Calculated properties

Crystal & Space group & Case & Method & Remark & Result \\
\hline
gaseous CF2OH & - & - & ωB97M-V//ωB97X-D3(BJ) & not checked against measurements & adiabatic ionization energy 7.68 eV \\
ionizing collision of an electron with a free C$_2$H molecule producing CH + C⁺ + 2e & - & parent molecule: ethynyl radical & B2GP-PLYP-D3(BJ)//ωB97X-D3(BJ) & not checked against measurements & minimum energy thermochemically required for the reaction at 0 K 18.81 eV \\
low-density a-InGaZnO$_4$ (5.24 g/cm³) with interstitial O & - & at a site where it rests at charge 0 as a peroxide ion, with O bonded to Ga at 1.91 Å, Ga at 1.95 Å, and O bonded to In at 2.17 Å & HSE06 (relaxed in HSE06) & a learned potential made the glass; not checked against measurements, and a related check on crystals missed; the RPA puts such levels lower in energy; one site in one model & (0/2−) defect level below the bottom of the conduction band 1.01 eV \\
WS$_2$ (2H, freestanding monolayer, 2% biaxial compression) with Cl in place of one S atom & - & - & rev-vdW-DF2 & not checked against measurements & formation energy of the neutral defect, referenced to Cl$_2$ gas and α-S 1.52 eV \\
the gas-phase dissociative ionization e⁻ + Ru(OH)2 → Ru(OH)⁺ + OH + 2 e⁻ & - & - & ωB97M-V//ωB97X-D3(BJ) & not checked against measurements & minimum energy thermochemically required for the reaction at 0 K 11.56 eV \\
pristine Ru(0001) & - & surface Ru atom (bonded to 9 Ru, and to Cl and Si of the adsorbate; level with the adsorbate-free surface's top heavy atom) beside intact adsorbed SiCl2, coverage 0.99 per nm² & r2SCAN on r2SCAN+rVV10 geometries & at best metastable, as a reacted form is lower & ground-state QTAIM charge of Ru 0.09 e; atoms-in-molecules (AIM) charge on Ru with the core vacancy present and its charge counted -0.20 e \\
chlorine-terminated Si(001)-2×1 surface, in-plane strain +1.5% (positive = tensile) & - & reaction SiCl2(g) + Cl* → SiCl3* (insertion in a surface bond) at a surface Si atom, 2.44 nm² cell & r2SCAN+rVV10 & - & ZPE(TS) − ZPE(adsorbed state) 0.00 eV; ZPE correction to the transition state energy, referenced to the separated reactants 0.02 eV; ΔE$_{ZPE}$ of adsorption, prior to reaction 0.01 eV; ZPE(product) − ZPE(separated reactants) 0.07 eV \\
zinc-blende SiGe & F-43m & Ga on Si's site next to a vacancy of Si, an ordered alloy, net spin 1 μB at charge 0 and 0 μB at charge -1 & DFT-r2SCAN & the same atoms are lower as another defect; the spin is unsure; may be a broken-symmetry spin state; this method missed its lab check & acceptor ionization energy (0/−) 0.16 eV; (0/−) defect level below the bottom of the conduction band 0.62 eV \\